Simulation summary

TiNb₂WCo₂ (No. 107) / PBEsol (remark: doubtful: the cell and its end members may not have kept one structure) / mixing energy relative to Ti₃WCo₂ and Nb₃WCo₂ in the P4/mmm structure -8.445 meV atom⁻¹